DFT results

Q: What does DFT (r2SCAN) give for tetragonal tungsten bronze Ba<sub>3</sub>TiTa<sub>4</sub>O<sub>15</sub> [No. 127]?
A: The field gradient Vzz (Ti) is -1.51 ×10²¹ V/m², the field gradient's asymmetry (Ti) is 0.82, the quadrupole coupling size (Ti) is 9.02 MHz, the highest NQR line (Ti) is 1.80 MHz, the field gradient Vzz (Ta) is 8.48 ×10²¹ V/m² and the field gradient's asymmetry (Ta) is 0.22.

Q: What does DFT (r2SCAN) give for WAlGe [No. 107]?
A: The field gradient Vzz (W) is -4.64 ×10²¹ V/m², the field gradient's asymmetry (W) is 0.00, the field gradient Vzz (Al) is -1.63 ×10²¹ V/m², the field gradient's asymmetry (Al) is 0.00, the quadrupole coupling size (Al) is 5.76 MHz and the highest NQR line (Al) is 1.73 MHz.

Task: estimate the r2SCAN+U+rVV10 result for triclinic MnH2Br4 [P-1, triclinic].
Answer: field gradient Vzz (Mn) 3.47 ×10²¹ V/m², field gradient's asymmetry (Mn) 0.28, quadrupole coupling size (Mn) 27.7 MHz, highest NQR line (Mn) 8.19 MHz, field gradient Vzz (H) 1.46 ×10²¹ V/m² and field gradient's asymmetry (H) 0.03

Q: What does r2SCAN+rVV10 give for Fr<sub>4</sub>ICl<sub>3</sub> [No. 65]?
A: The field gradient Vzz (I) is 1.12 ×10²¹ V/m², the field gradient's asymmetry (I) is 0.76, the quadrupole coupling size (I) is 18.7 MHz and the highest NQR line (I) is 5.13 MHz.